When the gas-phase dissociative ionization e⁻ + SbH(NHMe)2 → SbH(NHMe) + NHMe⁺ (rearranged) + 2 e⁻ is calculated with r2SCAN-D4//ωB97X-D3(BJ) (remark: not checked against measurements), the thermodynamic energy threshold E_thr at 0 K is 8.38 eV. We ran r²SCAN on an interstitial Co atom in cubic AlP and found that its Bader charge of the Co atom in charge state +2 is 0.53 e, its Bader charge of the Co atom in charge state +1 is 0.17 e, its Bader charge of the Co atom in charge state 0 is 0.06 e and its Bader charge of the Co atom in charge state -1 is -0.19 e. We ran RPBE on PBEsol geometries on Ru on Ir's site at the 1/2⟨110⟩ 60° dislocation in cubic Ir [Fm-3m] (b = 1/2⟨110⟩, line direction ⟨110⟩, slip plane (111), defect spacing of 8.1 Å along the line) (remark: the same calculation in r2SCAN missed its lab check in other metals) and found that its Eb to the dislocation, positive if attractive is 0.07 eV. We ran optB88-vdW//rev-vdW-DF2 on HCOO adsorbed on Ru(0001) precovered with 1.3 PhEt per nm² (1.59 nm² cell, PhEt: ethylbenzene) (remark: the same calculation in rev-vdW-DF2 missed its lab check on clean surfaces) and found that its formation energy relative to H2O(g), CH4(g) and H2(g) is 0.42 eV. When a surface N atom (bonded to H and Si, and to Hf of the adsorbate; 0.1 Å above the adsorbate-free surface's top heavy atom; one of 2 alike) beside the adsorbed product of the step N-H* + N-Hf(NEtMe)3* → (N)2Hf(NEtMe)2* + HNEtMe (earlier: Hf(NEtMe)4 binds at N-H and loses NEtMe as HNEtMe) on β-Si3N4(0001) termination carrying 6.0 NH2 + 6.0 NH per nm² (areal coverage of 0.67 per square nanometer) is calculated with PBEsol ΔSCF on r2SCAN+rVV10 geometries (remark: its lab check passed, but had no case like this; the product may have lower forms), the N 1s core ionization energy (relative to the vacuum level of the surface with no adsorbate, calibrated using one experimental peak) is 400.67 eV and the N 1s core-level shift with respect to the substrate line is 0.12 eV. When monoclinic (P21/c) HfO2 with Mg on 3.12% of the cation sites and compensating vacancies on 1.56% of the O sites (clamped to the polar phase's (001) plane at 0% biaxial strain, in its own lowest orientation, one quasi-random Hf31MgO63 cell) is calculated with r2SCAN+rVV10 (remark: not checked against measurements), the energy relative to the polar o-phase (Pca2_1) film is -38.9 meV per formula unit. We ran rev-vdW-DF2 on one Mg atom on a free-standing pristine TaS2 monolayer with the trigonal prismatic 1H structure (transition state for permeation through the layer) and found that its atom-to-midplane distance of the sheet is 1.71 angstrom, its Bader effective charge of Mg, positive for electron loss is 1.61 e, its Hirshfeld-partitioned spin magnetization on Mg is 0.00 μB, its total spin moment of the cell is 0 μB, its d_min(Mg–S) is 2.25 angstrom and its d_min(Mg–Ta) is 2.93 angstrom. We ran RPBE + defect scattering theory on an interstitial Cl atom in cubic Cu [Fm-3m] and found that its residual resistivity increase per at.% of defects, dilute limit is 7.97 μΩ cm per at.%. We ran CCSD(T)//ωB97X-D3(BJ) on the gas-phase dissociative electron attachment e⁻ + AcOMe → CH3CO + OCH3⁻ (parent molecule: methyl acetate) (remark: not checked against measurements) and found that its thermodynamic energy threshold E_thr at 0 K is 2.73 eV. When the precursor complex in the gas-phase ligand metathesis of SiCl(CH3)3 with BH3 giving SiH(CH3)3 and BH2Cl (spin-zero state) is calculated with ωB97M-V//ωB97X-D3(BJ) (remark: not checked against measurements), the enthalpy change from the free reactants at 298 K is -24.7 kJ/mol. When substitutional Mo in diamond cubic Si (charge -1, spin 1/2, about D2d symmetry, nucleus: Si with 4 Si at 2.35 to 2.36 Å, 5.94 Å from the atom with the most spin, mean of 4 alike) is calculated with PBEsol on HSE06 geometries (remark: the isotropic part lacks core polarization), the isotropic HFCC of ²⁹Si is -1.77 MHz and the anisotropic part b of the silicon-29 hyperfine interaction (where A∥ = a + 2b) is -0.54 MHz. When hydroxylated monoclinic HfO2(001), with 7.6 bridging OH per nm², after replacing 0.9 OH per nm² by Br (1.05 nm² cell) is calculated with HSE06//r2SCAN+rVV10, the vacuum level shift relative to the unmodified surface, referenced to the electrostatic potential deep in the slab is 0.24 eV. We ran HSE06 on r2SCAN geometries on an O atom (bonded to 2 Ga and 1 Zn at 1.88 to 1.98 Å) in amorphous oxide with a metal composition of In:Ga:Zn = 1:3:2 (quenched structure 3, no defects) (remark: such values missed their lab check; a learned potential made the glass) and found that its NQCC C_Q for ¹⁷O is 4.07 MHz. We ran B3LYP-D4/C-PCM on the aqueous oxidation of the Si-Si bond of Si(OSiH3)(SiH3)2-SiH3 (a cluster model of silicon under its native oxide) by H2O2 (3 additional explicit water molecules, 1 M etchant, stepwise oxidation) (remark: this method missed its lab check) and found that its free energy rise between the two structures that determine the ωB97M-V barrier (25 °C) is 104.1 kJ/mol. When an O atom (bonded to 1 In, 1 Ga and 2 Zn at 1.91 to 2.32 Å) in amorphous In-Ga-Zn oxide (In:Ga:Zn = 3:1:1) (defect-free, quenched sample 2) is calculated with LAK on r2SCAN geometries (remark: such values missed their lab check; a learned potential made the glass), the NQCC C_Q for ¹⁷O is -2.91 MHz. When F on O's site in amorphous In-Ga-Zn oxide (In:Ga:Zn = 2:1:3) (at an O site originally bonded to Zn at 1.98 Å, Zn at 2.08 Å, In at 2.17 Å, In at 2.22 Å, Fermi level at the conduction band minimum, against ½F2 and ½O2) is calculated with r²SCAN (remark: a learned potential made the glass; not checked against measurements; one site in one model; in a larger cell the conduction band may take its electrons), the energy of formation for charge state -1 is 1.17 eV. When perovskite CaTiO3 with 1 Ti replaced by Ta and 1 O by N in a supercell of 8 formula units (stress-free P1 cell, most stable ordering found, pseudocubic frame with a ≤ b ≤ c) is calculated with PBEsol on r2SCAN+rVV10 geometries (remark: not checked against measurements), the average a-axis dynamical effective charge of calcium is 2.43 e, the average Born effective charge of Ca along the b axis is 2.46 e, the ⟨Z*cc⟩ of Ca is 2.43 e, the average a-axis dynamical effective charge of titanium is 6.82 e, the average Born effective charge of Ti along the b axis is 6.80 e and the ⟨Z*cc⟩ of Ti is 6.95 e. When an isolated pair of neutral Be and Ca atoms (lowest electronic state found, relative to the separate atoms) is calculated with scalar-relativistic LDA (remark: not checked against measurements), the V(r = 0.07 Å) is 10269.2 eV, the V(r = 0.1 Å) is 6090.4 eV, the V(r = 0.125 Å) is 4296.2 eV, the V(r = 0.15 Å) is 3192.7 eV, the V(r = 0.2 Å) is 1941.6 eV and the V(r = 0.25 Å) is 1261.5 eV. When CH2OH* dissociation to HCHO* + H* on the CoSi(100) surface exposing both Co and Si is calculated with optB88-vdW//rev-vdW-DF2 (remark: the same calculation in rev-vdW-DF2 missed its lab check), the transition-state energy relative to the adsorbed reactant is 0.70 eV. When the reaction O-[C3H9Si]* + MoO2Cl2 → O-MoOCl2(O[C3H9Si])* at a full inhibitor layer of (dimethylamino)trimethylsilane (bound by SiMe3(NMe2) + H* → SiC3H9* + C2H7N; 0.7 per nm²) on methylated a-SiO2 slab modeling SiOCH, bearing 2.8 Si-CH3 groups and 1.4 OH groups per nm² (surface cell area 1.45 nm², p = 10 Pa) is calculated with transition-state theory on r2SCAN+rVV10 (remark: not checked against measurements; one patch of a glass that a learned potential made; the slab may have a lower form; with estimated vibrations), the log10 of the prefactor of the reaction from the adsorbed state in s⁻¹ at 400 °C is 10.7 and the log10(k/s⁻¹) from the adsorbed state at 400 °C is 0.1. We ran RPBE on substitutional Mn in face-centered cubic Co (remark: this method missed its lab check) and found that its one third of the trace of the isotropic elastic dipole tensor, Tr(P)/3 (positive if the defect expands the lattice) is 3.0 eV. We ran r²SCAN on an In atom (neighbours O at 2.06, 2.13, 2.18, 2.19, 2.26 and 2.46 Å; nearest metal Zn at 2.97 Å; 5.59 Å from the defect) at an O vacancy (charge +1; the missing O was bonded to 2 In and 1 Ga; nearest metals In at 1.9 Å, In at 2.0 Å, Ga at 2.1 Å, Ga at 2.9 Å and In at 3.5 Å) in amorphous InGaZnO4 of low density (5.24 g/cm³) (remark: not checked against measurements; a learned potential made the glass; this method's Ga and In couplings were 30 to 70% too small in two measured radicals; the isotropic part lacks core polarization; this form is never the stable one in HSE06) and found that its ¹¹⁵In Fermi contact hyperfine coupling is 107 MHz, its smallest-magnitude principal value of the ¹¹⁵In hyperfine tensor is 104 MHz, its ¹¹⁵In A-tensor principal value (middle by absolute value) is 104 MHz and its principal value of A(¹¹⁵In) with the largest magnitude is 113 MHz. When a C atom (bonded to H, 2 C and Ti; one of 10 alike) of gaseous dichlorobis(cyclopentadienyl)titanium (TiCp2Cl2) (isolated molecule) is calculated with r2SCAN+rVV10, the length of the C–H bond is 1.08 angstrom, the shortest C–C bond is 1.40 angstrom, the longest C–C bond is 1.42 angstrom and the length of the C–Ti bond is 2.40 angstrom. When the aqueous cleavage of the Si-P bond of SiH2(OH)-PH2 (a cluster model of phosphorus-doped silicon) by HF2⁻ (3 further explicit waters, etchant at 1 mol/L, associative path) is calculated with LC-ωPBE-D3(BJ)/SMD//B3LYP-D4 (remark: this method missed its lab check; rough, as its top isn't a saddle), the effective activation Gibbs energy at 25 °C (maximum rise above the lowest preceding minimum, reactants included) is 48.0 kJ/mol and the decadic logarithm of the Eyring–Polanyi rate per bond in s⁻¹ at 25 °C with etchant at 1 mol dm⁻³ is 4.4.